{"formula": "amorphous Zr2Al2O7", "case": "reaction Zr-O + H2 → Zr-H + H-O of one molecule with one Zr-O bond, at one 2.12 Å bond picked for a low transition state, with the attacked Zr bonded to 6 O, and the leaving O to 2 Al and 1 Zr at angles of 108° and 130° to the bond", "xc": "r2SCAN+rVV10", "remark": "barely checked against measurements; a learned potential made the glass; probably about 0.2 eV too low, to judge by coupled cluster on molecules; the search is unsure in glasses with a metal; the attacked bond doesn't fully break", "reaction barrier measured from the free molecule and the empty glass [eV]": 1.15, "activation energy relative to the molecule's lowest-energy state next to the bond [eV]": 0.78}
{"formula": "aqueous cleavage of the Hf-O bond of Hf(OH)3-OAl(OH)2(H2O) (a cluster model of doped or mixed HfO2) by water", "case": "extra explicit H2O: 3, medium: pure water, reaction: hydrolysis", "xc": "ωB97M-V/SMD//B3LYP-D4", "remark": "this method missed its lab check; includes the metal's uptake of water; the metal may hold too few waters; forms with a further bridge, which can be much lower, were left out", "Eel(TS) − ΣE_el(isolated reactants) for Hf–O cleavage [kJ mol⁻¹]": -104.9}
{"formula": "(101)[010] symmetric tilt grain boundary in C11b MoSi2", "case": "T = 0 K, tension ⊥ GB, fixed transverse cell, 30-site bicrystal, min. width 3.2 Å, GB–GB distance 15 Å, E_cut = 450 eV", "xc": "DFT-r2SCAN", "remark": "not checked against measurements; usually a few % past an instability", "theoretical tensile strength (peak normal stress) [GPa]": 41.0}
{"formula": "a Si vacancy with added H near the interface of pseudomorphic Si0.75Ge0.25 on Si(001)", "case": "3.4 Å into the Si0.75Ge0.25 from interface 1", "xc": "DFT-HSE06", "remark": "one site in one model; this method missed its lab check", "isotropic Si-29 hyperfine coupling constant of the atom with the largest spin density, charge state -2 [MHz]": -465.3}
{"formula": "amorphous InZnO_x (In/Zn = 2/1)", "case": "O atom (neighbours In at 2.12 Å (which has 5 O), In at 2.13 Å (5 O), In at 2.42 Å (5 O), In at 2.49 Å (6 O); 2.44 Å from the defect) at an O vacancy (charge +2; the missing O was bonded to 4 In; nearest metals In at 2.4 Å, In at 2.4 Å, In at 2.7 Å, In at 2.9 Å and Zn at 3.6 Å), smeared by 1 eV, energy axis anchored to the peak position measured for ZnO", "xc": "r2SCAN with a full core hole", "remark": "such values missed their lab check; a learned potential made the glass", "onset energy of the oxygen K-edge NEXAFS spectrum at the 0.25 Mb level [eV]": 530.85, "O K-edge absorption centroid position in the 528–548 eV window [eV]": 537.92, "location of the 1st of 3 maxima in the O K-edge absorption cross-section [eV]": 532.3, "O K-edge NEXAFS peak energy (2nd peak out of 3) [eV]": 537.5, "photon energy at the 3rd of 3 O K-edge absorption maxima [eV]": 544.6}
{"formula": "threefold-coordinated Si defect (bonded to three Si) to which H is added, near the interface of HfSiO₄ on (001)-oriented Si", "case": "0.7 Å inside the Si from interface 1, where its top (001) surface meets HfSiO₄", "xc": "DFT-r2SCAN", "remark": "one site in one model; this method missed its lab check", "Si–H interatomic distance, q = 0 [Å]": 1.484, "harmonic Si-H stretch frequency at charge 0 [cm^-1]": 2224, "Si-H stretch wavenumber with anharmonic correction, charge 0 [cm^-1]": 2161, "harmonic Si-D stretching-mode wavenumber in the 0 charge state [cm^-1]": 1600, "Si-D local vibrational mode (LVM) frequency with anharmonic correction, charge state 0 [cm^-1]": 1567}
{"formula": "θ-Al2O3", "sg": "C2/m", "case": "N on O's site next to N on O's site, charge -1, spin 1/2, on the O site with 3 Al at a mean 1.79 Å and the O site with 3 Al at a mean 1.79 Å, about C2h symmetry, nucleus: N with 3 Al at 1.78 to 1.85 Å, part of the defect and with the most spin, mean of 2 alike", "xc": "DFT-HSE06", "remark": "this charge is never the stable one", "nitrogen-14 hyperfine interaction tensor eigenvalue closest to zero [MHz]": 16.9, "¹⁴N principal hyperfine coupling constant (middle by magnitude) [MHz]": 17.0, "A(¹⁴N) principal value (largest in magnitude) [MHz]": 87.4, "part of the ¹⁴N hyperfine constant a_iso due to core-electron spin polarization [MHz]": -23.1}
{"formula": "RhCl(CO)₂ adsorbed on the Cl-precovered (5.9 nm⁻²), Al/Rh-terminated RhAl(110) surface", "case": "supercell area of 1.01 nm²", "xc": "rev-vdW-DF2", "remark": "an adsorbed state may be short-lived", "shortest Rh-Al distance (adsorbate Rh, surface Al) [Å]": 2.42, "nearest-neighbor distance from adsorbate Rh to surface Rh [Å]": 2.78, "shortest C-Rh distance (adsorbate C, surface Rh) [Å]": 2.09, "shortest Cl-Rh distance (adsorbate Cl, surface Rh) [Å]": 2.57, "shortest Cl-Al distance (adsorbate Cl, surface Al) [Å]": 2.64, "length of the longest Rh-C bond within the adsorbed species [Å]": 1.97}
{"formula": "Si₀.₅Ge₀.₅(100)-(2×1):H with one H per dimer atom", "case": "surface Si atom (bonded to 3 Ge, and to Zr of the adsorbate; 0.2 Å above the adsorbate-free surface's top heavy atom) beside the adsorbed product of the step Si-H* + ZrCp(NMe2)3 → Si-Zr(C5H5)(NMe2)2* + HNMe2, at a coverage of 0.82/nm²", "xc": "HSE06 ΔSCF on r2SCAN+rVV10 geometries", "remark": "its lab check passed, but had no case like this; one random arrangement of the alloy; the product may have lower forms", "EB(Si 2p3/2) (adsorbate-free surface E_vac = 0, calibrated to one experimental line) [eV]": 103.66, "binding energy offset of the silicon 2p3/2 photoemission peak from the substrate's own peak [eV]": -0.34}
{"formula": "SiH₂I on Co/Si-terminated CoSi(100) at an initial Co adatom coverage of 20.5 × 10¹⁴ cm⁻²", "case": "supercell area of 1.17 nm²", "xc": "RPBE//rev-vdW-DF2", "remark": "the same calculation in rev-vdW-DF2 missed its lab check on clean surfaces; an adsorbed state may be short-lived", "E_form (ref. SiH₄(g), HI(g), H₂(g)) [eV]": -2.17, "adsorption energy penalty vs. the clean surface (positive = weaker binding) [eV]": -0.38}
{"formula": "ZnSe (zinc(II) selenide)", "case": "Se-on-Zn antisite (Se_{Zn}), total magnetic moment 1 μB for q = +1 and 0 μB for q = 0", "xc": "DFT-HSE06", "trap level Et − Ev (+/0) [eV]": 0.55, "trap depth Ec − Et (+/0) [eV]": 1.87}
{"formula": "one nickel atom adsorbed on a 1T-phase HfSe₂ monolayer", "xc": "transition-state theory on PBEsol with r2SCAN+rVV10's prefactor", "remark": "the same calculation in r2SCAN+rVV10 missed its lab check on barriers", "jump rate per path along the easiest diffusion direction at 25 °C [s⁻¹]": 1.1e-05, "jump rate per path along the easiest diffusion direction at 100 °C [s⁻¹]": 0.037, "jump rate per path along the easiest diffusion direction at 250 °C [s⁻¹]": 380, "jump rate per path along the easiest diffusion direction at 400 °C [s⁻¹]": 63000}
{"formula": "NiSi (nickel monosilicide)", "sg": "Pnma", "case": "Pt-N complex (substitutional Pt and off-center substitutional N on two Ni sites), MnP structure type, 96-site cell, separated by 3.27 Å (2.69 Å between the unrelaxed lattice sites), 1 common host neighbour(s), N with 3 Si and 1 Ni neighbours", "xc": "DFT-r2SCAN", "change in relaxation volume upon pair formation [Å3]": 0.3, "greatest distance moved by a host atom [Å]": 0.39, "Bader charge on Pt [e]": -1.75, "shortest platinum-silicon distance [Å]": 2.38, "Pt off-site displacement [Å]": 0.12, "Bader charge on N [e]": -2.19}
{"formula": "low-cristobalite SiO₂(101) (single-silanol coverage: 4.9 nm⁻²)", "case": "band of the O-H stretch of weakly hydrogen-bonded OH bonded to Si (the lower in wavenumber of 2 such; 2 modes per cell) at the reacting site before the step Ru(chd)(CO)3 → Ru(chd)(CO)2* + CO (chd = 1,3-cyclohexadiene), 1.6 nm² surface cell", "xc": "DFT-PBEsol", "remark": "not checked against measurements; rough, from few k-points", "IR intensity per cell summed over both in-plane directions [km/mol]": 1000}
{"formula": "the gas-phase abstraction Si(CH3)3(N(CH3)2) + CF3 → Si(CH3)3(N(CH2)(CH3)) + CHF3", "xc": "PW6B95-D3(BJ)//ωB97X-D3(BJ)", "remark": "the same calculation in ωB97M-V missed its lab check on activation energies", "H(TS) − H(separated reactants) at 298 K on the doublet (S = 1/2) surface [kJ mol⁻¹]": -0.9}
{"formula": "the aqueous oxidation of the Si-Ge bond of Si(OH)-Ge at a corner of a ten-atom cage cut from silicon and capped with H, as on a (111) face, with Si elsewhere (a cluster model of SiGe) by HO2⁻", "case": "3 further explicit waters, etchant at 1 mol/L, multistep oxidation", "xc": "r2SCAN-D4/SMD//B3LYP-D4", "remark": "this method missed its lab check; the change with temperature is unreliable; ωB97M-V's barriers for Ge and SiGe are far above those from measured etch rates", "log10 of the per-bond transition state theory rate in s⁻¹ at 80 °C in 1 M etchant": 5.8}